First-principles data

a-InGaZnO4 obtained at a quenching rate of 270 K ps⁻¹, O atom (bonded to 1 In, 1 Ga and 1 Zn; 2.77 Å from the defect) at interstitial H (charge -1; as H on metal; nearest metals In at 1.8 Å, Zn at 2.1 Å, In at 2.8 Å, Ga at 3.1 Å and Zn at 3.3 Å) by HSE06 on r2SCAN geometries (remark: such values missed their lab check; a learned potential made the glass; usually not the lowest form at this charge; includes a lasting rearrangement of the glass) => quadrupole coupling C_Q of ¹⁷O -3.39 MHz
dissociation of adsorbed C2H2 into adsorbed CHC and H on Al/Ni-terminated NiAl(110) with 3.2 preadsorbed I atoms per nm², supercell area of 0.94 nm² by harmonic transition-state theory on RPBE//rev-vdW-DF2 (remark: the barrier may be too high, as the path starts above the reactants' lowest state) => log10 of the forward rate constant in s⁻¹ (200 °C) -3.1, log10 of the forward rate constant in s⁻¹ (300 °C) -0.2, log10 of the forward rate constant in s⁻¹ (400 °C) 1.9, log10 of the backward rate constant in s⁻¹ (300 °C, per site at unit coverages) 4.2
Ru(0001)-(2×2) with 0.25 ML of O in hcp sites, C atom (bonded to 2 H, C and Ru) of intact adsorbed RuCpEt(CO)2, adsorbed at a surface density of 0.99 × 10¹⁴ per cm² by RPBE ΔSCF on r2SCAN+rVV10 geometries (remark: not checked against measurements; at best metastable, as a reacted form is lower) => core-level C 1s binding-energy shift (relative to C bonded to 2 H, C and Ru in gaseous RuCpEt(CO)2, after adding the adsorbate-free surface's work function) -0.85 eV
dissociative ionization of gaseous FeH(CO)2 to FeH(CO)⁺ + CO + 2e⁻ by electron impact by PBE0-D3(BJ)//ωB97X-D3(BJ) (remark: not checked against measurements; a ground state's spin is unsure) => thermochemical threshold energy at 0 K 8.66 eV
clean (0001)-oriented β-Si3N4 surface, etch step *NH + HCl(g) → Cl (on 1 Si) + *NH-H (HCl splitting its H-Cl bond; once the site has reacted with 1 HCl), cell area 1.50 nm² by RPBE//r2SCAN+rVV10 (remark: not checked against measurements; the surface is metastable, as it has a lower form) => adsorption energy before reaction (negative if bound) -0.15 eV, reaction energy (from the separated reactants to the product) -1.38 eV
isolated Ge⁰–Pd⁰ atom pair, lowest-energy electronic solution found, head-on encounter, energy as ECM by scalar-relativistic LDA (remark: not checked against measurements) => distance of closest approach (at 1 eV) 1.679 Å, distance of closest approach (at 3 eV) 1.626 Å, distance of closest approach (at 10 eV) 1.502 Å, distance of closest approach (at 30 eV) 1.327 Å, distance of closest approach (at 100 eV) 1.096 Å, distance of closest approach (at 300 eV) 0.865 Å
amorphous SiO2 with 4.1 Si-CH3 per nm², C atom (bonded to 2 N, and to Si of the surface) of intact adsorbed 1,3-dimethylimidazol-2-ylidene, coverage 0.69 per nm² by r2SCAN ΔSCF on r2SCAN+rVV10 geometries (remark: its lab check passed, but had no case like this; one small patch, and a learned potential made the glass) => core-level C 1s binding energy (from the vacuum level of the adsorbate-free surface, calibrated to one measured line) 291.42 eV
bond breaking in a free ZrH molecule to give neutral Zr and H atoms by r2SCAN-D4//ωB97X-D3(BJ) (remark: not checked against measurements; a ground state's spin is unsure; an atom's spin-orbit lowering may be too small) => bond dissociation energy at 0 K 2.89 eV
surface reaction Al(CH3)I_ads → AlI_ads + CH3_ads over Cu(111) by rev-vdW-DF2 (remark: this method puts whole depositions too far uphill; a bond is so stretched that an adsorbate may be little more than its pieces) => reaction energy (each species adsorbed separately) 0.90 eV
H-covered Ge(110) surface, apart from the reacting sites, reaction GeH3C4H9(g) → GeH2C4H9* + H* (dissociative adsorption) at two bonded surface atoms (bare Ge and bare Ge), 1.36 nm² supercell by r2SCAN+rVV10 => Ge-Ge distance at the transition state (a bond that the reaction forms) 3.02 Å, H-Ge distance at the transition state (a bond that the reaction forms) 1.67 Å, Ge-H distance at the transition state (a bond that the reaction breaks) 1.88 Å, lower bound on the transition state's imaginary frequency 228 cm-1
4H hexagonal SrHfO3, stress-free by r2SCAN+rVV10 (remark: not checked against measurements; the 4H hexagonal cell's phonons weren't tested) => energy relative to the perovskite phase 739.7 meV per formula unit
gaseous SiF2(OiPr), name: difluoro(isopropoxo)silicon by PBE0-D3(BJ)//ωB97X-D3(BJ) (remark: not checked against measurements) => vertical ionization energy 9.23 eV, adiabatic ionization energy 7.66 eV, vertical electron affinity 1.06 eV, adiabatic electron affinity 1.92 eV, anion vertical detachment energy 2.84 eV
methyl-terminated OSG (SiCOH) with Me/Si ≈ 0.67 (Si27C18O45H54 cell), reaction Si-CH3 + H2 → Si-H + CH4 of one molecule with one Si-CH3 bond, scission of one 1.83 Å bond chosen for its low-lying transition state, with 3 O and 1 C around the attacked silicon and 3 H and 1 Si around the leaving carbon, whose other bonds lie 110°, 111° and 113° from it by r2SCAN+rVV10 (remark: not checked against measurements; the glass is a bond-switching model) => energy of the molecule beside the bond before it reacts (relative to the free gas and the empty glass) -0.04 eV
O interstitial defect in amorphous Ga2O3 by HSE06 (relaxed in HSE06) (remark: a learned potential made the glass; not checked against measurements, and a related check on crystals missed) => standard deviation over sites of the transition level (0/-2) 0.20 eV, standard deviation over sites of the transition level (0/-1) 0.25 eV, standard deviation over sites of the transition level (-1/-2) 0.29 eV, standard deviation over sites of the transition level above valence band (0/-2) 0.24 eV, standard deviation over sites of the transition level above valence band (0/-1) 0.26 eV, standard deviation over sites of the transition level above valence band (-1/-2) 0.33 eV
HCOOH on CH2CHCH2-precovered Rh(111) (3.0 CH2CHCH2/nm²), supercell area of 1.01 nm² by RPBE//rev-vdW-DF2 (remark: the same calculation in rev-vdW-DF2 missed its lab check on clean surfaces; an adsorbed state may be short-lived) => change in adsorption energy from the clean surface (positive if weaker) 0.55 eV
isolated Li⁰–Hf⁰ atom pair, lowest electronic state found, relative to the separated-atom limit by scalar-relativistic r2SCAN (remark: not checked against measurements; lacks spin-orbit coupling, which matters here) => interaction energy (2.2 Å apart) -0.087 eV, interaction energy (2.4 Å apart) -0.357 eV